Task: estimate the r2SCAN meta-GGA result for Pr2Mn3Cu9As7 in P-6.
Answer: Bader partial charge averaged over Pr sites 1.61 e, Bader partial charge averaged over Mn sites 0.95 e, Bader partial charge averaged over Cu sites 0.11 e and Bader partial charge averaged over As sites -1.01 e

Task: estimate the r2SCAN meta-GGA result for MnNb2Te4 in #12.
Answer: nearest-neighbour Mn–Te distance 2.76 Å and nearest-neighbour Nb–Te distance 2.77 Å

Q: What does r2SCAN meta-GGA give for CaPtAl5 in #123?
A: The λ at the reflectance dip is 400 nm and the R at the reflectance dip is 49 %.

Q: What does HSE06 hybrid DFT give for K3Na3MgCl8 in R-3m?
A: The theoretical minimum direct energy gap is 6.47 eV and the theoretical band gap in the presence of spin-orbit coupling is 6.43 eV.